[HSE06] Zr3Zn3N (space group Fd-3m), Sb substituting for Zn (12-fold site), 1 in 12: electronic DOS in a window of about ±0.4 eV centered on the Fermi energy = 0.484 states/eV per atom